DFT results

Au3Zn7Cu (space group #8) was studied in BLYP (remark: doubtful: it includes the strain energy of another functional's geometry), where its formation energy referenced to the C2/m phases of Au3Cu8 and Au3Zn8 equals -31.39 meV atom⁻¹.

The (001) surface of Li2SnF6 (space group P42/mnm) (18.4 Å film) was studied in PBEsol, where its surface energy equals 0.24 J m-2.

Within r²SCAN+D3(BJ), bismuth substituting for sulfur (site 1 of 2) in SrCa5S6 (space group #12) (substitution level 1/18) is found to have a calculated largest gap near EF of 1.119 eV and a calculated occupied-unoccupied gap of 0.156 eV.

Within mBEEF, Sn2TiTe5Se (space group Cm) (remark: doubtful: it includes the strain energy of another functional's geometry) is found to have a formation energy referenced to the P-31m phases of Sn2TiSe6 and Sn2TiTe6 of 0.442 meV atom⁻¹.